Crystal; Case; Method; Remark; Result
the gas-phase abstraction RhH(PF3)4 + OH → Rh(PF3)4 + H2O; -; PW6B95-D3(BJ) on a saddle from the learned potential OrbMol-v2; "not checked against measurements; DFT didn't confirm this saddle"; electronic energy of the doublet transition state relative to the separated reactants -4.1 kJ mol⁻¹
gas-phase ligand exchange between IrF6 and Al(N(CH3)2)3 to form Ir(N(CH3)2)F5 and Al(N(CH3)2)2F; -; r2SCAN-D4 on a saddle from the learned potential OrbMol-v2; "not checked against measurements; DFT didn't confirm this saddle; strong spin-orbit coupling is left out"; "transition-state electronic energy relative to the separated reactants (quartet path, step 1 of 2) -244.2 kJ/mol; transition-state electronic energy relative to the separated reactants (quartet path, step 2 of 2) -237.4 kJ/mol"
the gas-phase ligand exchange TiCpCl3 + Zn(C2H5)2 → Ti(C2H5)CpCl2 + Zn(C2H5)Cl; -; PW6B95-D3(BJ) on a saddle from the learned potential OrbMol-v2; "not checked against measurements; DFT didn't confirm this saddle"; saddle-point electronic energy on the singlet PES relative to the reactant asymptote 11.6 kJ mol⁻¹
gas-phase proton-transfer reaction MoHF5 + H2 → MoH2F4 + HF; -; r2SCAN-D4 on a saddle from the learned potential OrbMol-v2; "not checked against measurements; DFT didn't confirm this saddle"; saddle-point electronic energy on the singlet PES relative to the reactant asymptote 89.5 kJ mol⁻¹
gas-phase oxidative addition NbHCp2 + CH3OH → NbH2(CH3O)Cp2; -; r2SCAN-D4 on a saddle from the learned potential OrbMol-v2; "not checked against measurements; DFT didn't confirm this saddle"; triplet-path TS energy relative to the isolated reactants (electronic, no ZPE) 189.3 kJ mol⁻¹
gas-phase protolysis NbH3Cp2 + N2H4 → NbH2(NH2NH)Cp2 + H2; -; PW6B95-D3(BJ) on a saddle from the learned potential OrbMol-v2; "not checked against measurements; DFT didn't confirm this saddle"; saddle-point electronic energy on the singlet PES relative to the reactant asymptote 190.3 kJ mol⁻¹
homogeneous gas reaction in which Al(C2H5)(CH3)2 and Zn(C2H5)2 swap ligands to yield Al(C2H5)2(CH3) and Zn(C2H5)(CH3); -; PBE0-D3(BJ) on a saddle from the learned potential OrbMol-v2; "not checked against measurements; DFT didn't confirm this saddle"; saddle-point electronic energy on the singlet PES relative to the reactant asymptote -62.0 kJ mol⁻¹
gas-phase oxidative addition TaHCp2 + CH4 → TaH2(CH3)Cp2; -; ωB97M-V on a saddle from the learned potential OrbMol-v2; "not checked against measurements; DFT didn't confirm this saddle; strong spin-orbit coupling is left out"; triplet-path TS energy relative to the isolated reactants (electronic, no ZPE) 318.2 kJ mol⁻¹
gas-phase abstraction Rh(cod)Cp + Br → Rh(cyclo[CH2CH2CHCHCH2CHCHCH])Cp + HBr; cod: 1,5-cyclooctadiene; ωB97M-V on a saddle from the learned potential OrbMol-v2; "not checked against measurements; DFT didn't confirm this saddle"; electronic energy of the doublet transition state relative to the separated reactants -7.2 kJ mol⁻¹
gas-phase reaction HfCp2Cl2 + Si(NH2)4 → Hf(NHSi(NH2)3)Cp2Cl + HCl; "second reactant: a molecular model of an amino group; surface modeled: silicon nitride"; PW6B95-D3(BJ) on a saddle from the learned potential OrbMol-v2; "not checked against measurements; DFT didn't confirm this saddle"; saddle-point electronic energy on the singlet PES relative to the reactant asymptote 43.4 kJ mol⁻¹
gas-phase ligand exchange MgCp2 + Al(CH3)3 → Mg(CH3)Cp + Al(CH3)2Cp; -; PW6B95-D3(BJ) on a saddle from the learned potential OrbMol-v2; "not checked against measurements; DFT didn't confirm this saddle"; TS electronic energy relative to the isolated reactants (singlet surface, step 1 of 2) -29.2 kJ mol⁻¹
gas-phase proton-transfer reaction Ir(CH3O)F5 + CH3OH → Ir(CH3O)2F4 + HF; -; r2SCAN-D4 on a saddle from the learned potential OrbMol-v2; "not checked against measurements; DFT didn't confirm this saddle; strong spin-orbit coupling is left out"; transition-state electronic energy relative to the separated reactants (quartet path, step 1 of 2) -26.9 kJ/mol